Calculated properties

gaseous ZrOBr2⁺, doublet, cation of: dibromooxozirconium; ωB97X-D3(BJ); d(Zr–O) 1.686 Å; Zr–Br interatomic distance (central atom to ligand) 2.563 Å; angle between two Zr–Br bonds 69 degrees; Br–Zr–O valence angle 109 degrees
gaseous Zr(OH)4, name: tetrahydroxozirconium; ωB97X-D3(BJ); Zr–O interatomic distance (central atom to ligand) 1.934 Å; smallest O–Zr–O valence angle 109 degrees; widest angle at zirconium between two Zr–O bonds 110 degrees
first transition state in the aqueous cleavage of the Zr-O bond of Zr(OH)3-OSi(OH)3 (a cluster model of a silicate of Zr) by HF with H3O⁺, 3 further explicit waters, etchant at 1 mol/L, its parts already together, a path on which the metal first binds the new group; at this point: Zr-F forms; B3LYP-D4/C-PCM; Zr–O(leaving group) distance 1.984 Å; absolute value of the imaginary frequency 114 cm^-1; Zr-F distance (forming bond) 2.900 Å; attack angle relative to the bond to the leaving group 75 degrees
the third transition state in the aqueous cleavage of the Zr-O bond of Zr(OH)3-OSi(OH)3 (a cluster model of a silicate of Zr) by HF, 3 further explicit waters, etchant at 1 mol/L, a path on which the metal first binds the new group; at this point: Zr-O breaks; B3LYP-D4/C-PCM; Zr–O(leaving group) distance 3.149 Å; absolute value of the imaginary frequency 76 cm^-1
second intermediate in the aqueous cleavage of the Zr-O bond of Zr(OH)3-OSi(OH)3 (a cluster model of a silicate of Zr) by HF with H3O⁺, 3 further explicit waters, etchant at 1 mol/L, its parts already together, a path on which the metal first binds the new group; at this point: with the bond whole and a new group other than water on the metal; B3LYP-D4/C-PCM; Zr–O(leaving group) distance 2.306 Å; Zr–F distance to the incoming group 1.978 Å; bond angle between the newly attached and departing groups 89 degrees
first transition state for Zr-O bond cleavage by F⁻ in the ZrO<sub>2</sub> cluster model Zr(OH)<sub>2</sub>F-OZr(OH)<sub>3</sub> in water, 3 further explicit waters, etchant at 1 mol/L, a path on which the metal first binds the new group; at this point: Zr-F forms and H transfer; B3LYP-D4/C-PCM; Zr–O(leaving group) distance 2.070 Å; absolute value of the imaginary frequency 120 cm^-1; Zr-F distance (forming bond) 3.026 Å; attack angle relative to the bond to the leaving group 51 degrees
the second intermediate in the aqueous cleavage of the Zr-O bond of Zr(OH)3-OZr(OH)3 (a cluster model of ZrO2) by H2PO4⁻, 3 further explicit waters, etchant at 1 mol/L, a path on which the metal first binds the new group; at this point: with the bond whole and a new group other than water on the metal; B3LYP-D4/C-PCM; Zr–O(leaving group) distance 2.169 Å
the intermediate in the aqueous cleavage of the Zr-O bond of Zr(OH)3-OZr(OH)3 (a cluster model of ZrO2) by NH3, 3 further explicit waters, etchant at 1 mol/L, a path on which the metal first binds the new group; at this point: with the bond whole and a new group other than water on the metal; B3LYP-D4/C-PCM; Zr–O(leaving group) distance 2.222 Å; Zr–N distance to the incoming group 2.417 Å; bond angle between the newly attached and departing groups 83 degrees
the first intermediate in the aqueous cleavage of the Zr-O bond of ZrF3-OZr(OH)3 (a cluster model of ZrO2) by H2O2 (keeping its O-O bond), 3 further explicit waters, etchant at 1 mol/L, a path on which the metal first binds the new group; at this point: with the bond whole and a new group other than water on the metal; B3LYP-D4/C-PCM; Zr–O(leaving group) distance 2.119 Å
transition state in the aqueous cleavage of the Zr-O bond of Zr(OH)3-OZr(OH)3 (a cluster model of ZrO2) by water (helped by NH3), 3 further explicit waters, etchant at 1 mol/L, hydrolysis; at this point: Zr-O breaks; B3LYP-D4/C-PCM; Zr–O(leaving group) distance 3.136 Å; absolute value of the imaginary frequency 103 cm^-1
gaseous ZrOI2⁻, doublet, anion of: diiodooxozirconium; ωB97X-D3(BJ); d(Zr–O) 1.754 Å; Zr–I interatomic distance (central atom to ligand) 2.799 Å; angle between two Zr–I bonds 129 degrees; I–Zr–O valence angle 115 degrees
third transition state in the aqueous cleavage of the Zr-O bond of ZrF3-OZr(OH)3 (a cluster model of ZrO2) by H2O2 (keeping its O-O bond), 3 further explicit waters, etchant at 1 mol/L, a path on which the metal first binds the new group; at this point: Zr-O forms and H transfer; B3LYP-D4/C-PCM; Zr–O(leaving group) distance 2.162 Å; absolute value of the imaginary frequency 566 cm^-1; Zr-O distance (forming bond) 2.166 Å; attack angle relative to the bond to the leaving group 89 degrees
first intermediate in the aqueous cleavage of the Zr-O bond of Zr(OH)3-OSi(OH)3 (a cluster model of a silicate of Zr) by F⁻, 3 further explicit waters, etchant at 1 mol/L, a path on which the metal first binds the new group; at this point: with the bond whole and a new group other than water on the metal; B3LYP-D4/C-PCM; Zr–O(leaving group) distance 2.063 Å; Zr–F distance to the incoming group 2.035 Å; bond angle between the newly attached and departing groups 170 degrees
gaseous Zr(OMe)3(SH); PBE0-D3(BJ); d(Zr-O), centre to ligand 1.910 Å; d(Zr-S), centre to ligand 2.494 Å; q(Zr) of the central atom, IAO 1.50 e; net atomic charge of the central zirconium atom by Bader partitioning 2.54 e
the first transition state in the aqueous cleavage of the Zr-O bond of Zr(OH)3-OZr(OH)3 (a cluster model of ZrO2) by H3PO4, 3 further explicit waters, etchant at 1 mol/L, a path on which the metal first binds the new group; at this point: Zr-O forms; B3LYP-D4/C-PCM; Zr–O(leaving group) distance 1.988 Å; absolute value of the imaginary frequency 93 cm^-1; Zr-O distance (forming bond) 3.093 Å; attack angle relative to the bond to the leaving group 74 degrees
the second intermediate in the aqueous cleavage of the Zr-O bond of ZrF3-OZr(OH)3 (a cluster model of ZrO2) by H3PO4, 3 further explicit waters, etchant at 1 mol/L, a path on which the metal first binds the new group; at this point: with the bond whole and a new group other than water on the metal; B3LYP-D4/C-PCM; Zr–O(leaving group) distance 2.244 Å